Computed values

Task: estimate the r2SCAN and HSE06 result for Cr4 Ni1 S8 Zn1 in F$\bar{4}$3m (remark: signs depend on the cell's orientation).
Answer: piezoelectric charge constant (d$_{14}$) 4.8 pC/N

Q: What does DFT-r2SCAN give for Cu1 Ga1 Mg2 S4 in I$\bar{4}$2m (remark: signs depend on the cell's orientation)?
A: The piezoelectric charge constant (d$_{14}$) is -7.8 pC/N and the piezoelectric charge constant (d$_{36}$) is -4.4 pC/N.

Q: What does r2SCAN+rVV10 and r2SCAN give for ordered ZnTe$_{0.5}$Se$_{0.5}$ in R3m (remark: signs depend on the cell's orientation)?
A: The piezoelectric charge constant (d$_{15}$) is 0.3 pC/N, the piezoelectric charge constant (d$_{22}$) is 0.7 pC/N, the piezoelectric charge constant (d$_{31}$) is 0.4 pC/N and the piezoelectric charge constant (d$_{33}$) is -0.2 pC/N.

Task: estimate the r2SCAN+rVV10 and HSE06 result for Al1 Ga1 Mn1 Se4 in I$\bar{4}$ (remark: signs depend on the cell's orientation).
Answer: piezoelectric charge constant (d$_{14}$) 2.4 pC/N, piezoelectric charge constant (d$_{15}$) -0.3 pC/N, piezoelectric charge constant (d$_{31}$) -1.1 pC/N and piezoelectric charge constant (d$_{36}$) 5.7 pC/N

Task: estimate the r2SCAN+rVV10 and r2SCAN result for antarcticite (CaCl$_2$·6H$_2$O) (remark: signs depend on the cell's orientation).
Answer: piezoelectric charge constant (d$_{11}$) -1.2 pC/N and piezoelectric charge constant (d$_{14}$) -2.4 pC/N

Q: What does DFT-r2SCAN give for As1 Cd1 P1 in I2$_1$2$_1$2$_1$ (remark: signs depend on the cell's orientation)?
A: The piezoelectric charge constant (d$_{14}$) is 2.3 pC/N, the piezoelectric charge constant (d$_{25}$) is -3.1 pC/N and the piezoelectric charge constant (d$_{36}$) is 13.7 pC/N.

Q: What does r2SCAN+rVV10 and r2SCAN give for Cd2 Hg1 S3 in Cmc2$_1$ (remark: signs depend on the cell's orientation)?
A: The piezoelectric charge constant (d$_{15}$) is 21.0 pC/N, the piezoelectric charge constant (d$_{24}$) is 20.6 pC/N, the piezoelectric charge constant (d$_{31}$) is 6.8 pC/N, the piezoelectric charge constant (d$_{32}$) is 7.1 pC/N and the piezoelectric charge constant (d$_{33}$) is -13.1 pC/N.

Q: What does r2SCAN+rVV10 and r2SCAN give for Hg1 Te3 Zn2 in Cc (remark: signs depend on the cell's orientation)?
A: The piezoelectric charge constant (d$_{11}$) is -0.5 pC/N, the piezoelectric charge constant (d$_{12}$) is 0.3 pC/N, the piezoelectric charge constant (d$_{13}$) is 0.1 pC/N, the piezoelectric charge constant (d$_{15}$) is -0.9 pC/N, the piezoelectric charge constant (d$_{24}$) is -1.8 pC/N and the piezoelectric charge constant (d$_{26}$) is 0.7 pC/N.

Task: estimate the DFT-r2SCAN result for BiScIn2O6 in R3 (remark: signs depend on the cell's orientation).
Answer: piezoelectric charge constant (d$_{11}$) -2.0 pC/N, piezoelectric charge constant (d$_{14}$) -4.6 pC/N, piezoelectric charge constant (d$_{15}$) 4.3 pC/N, piezoelectric charge constant (d$_{22}$) -0.9 pC/N, piezoelectric charge constant (d$_{31}$) -4.2 pC/N and piezoelectric charge constant (d$_{33}$) 6.4 pC/N

Q: What does r2SCAN+U and HSE06 give for Ti5O9 in P1 (remark: signs depend on the cell's orientation)?
A: The piezoelectric charge constant (d$_{31}$) is -0.4 pC/N, the piezoelectric charge constant (d$_{32}$) is -0.1 pC/N, the piezoelectric charge constant (d$_{33}$) is -1.7 pC/N, the piezoelectric charge constant (d$_{34}$) is -2.0 pC/N, the piezoelectric charge constant (d$_{35}$) is -2.1 pC/N and the piezoelectric charge constant (d$_{36}$) is 0.8 pC/N.

Task: estimate the DFT-r2SCAN result for Al1 H1 Si1 Sr1 in P3m1 (remark: signs depend on the cell's orientation).
Answer: piezoelectric charge constant (d$_{15}$) -0.3 pC/N, piezoelectric charge constant (d$_{22}$) 2.8 pC/N, piezoelectric charge constant (d$_{31}$) 0.4 pC/N and piezoelectric charge constant (d$_{33}$) -8.9 pC/N

Q: What does DFT-r2SCAN give for Be2 Te3 Zn1 in Cc (remark: signs depend on the cell's orientation)?
A: The piezoelectric charge constant (d$_{11}$) is 1.6 pC/N, the piezoelectric charge constant (d$_{12}$) is -1.6 pC/N, the piezoelectric charge constant (d$_{13}$) is 0.0 pC/N, the piezoelectric charge constant (d$_{15}$) is 2.2 pC/N, the piezoelectric charge constant (d$_{24}$) is 2.0 pC/N and the piezoelectric charge constant (d$_{26}$) is -3.0 pC/N.